1. orthorhombic BaF2 (Pnma): r2SCAN+rVV10 ρ 5.54 g cm⁻³, energy relative to competing phases -831 meV/atom, cohesive energy E_c 5.55 eV/atom [measured: density 5.409 g/cm³ (orthorhombic); BaF2 (Fm-3m): cohesive energy 5.31 eV per atom (heats of formation)]
2. Ti3Se (Cmcm, orthorhombic), Br_i: r2SCAN Br binding energy (one added atom) -1.97 eV, excess volume of the cell with one added Br atom over the pristine cell 22.9 Å3, change in total cell magnetisation on addition of one bromine atom 0.00 μ_B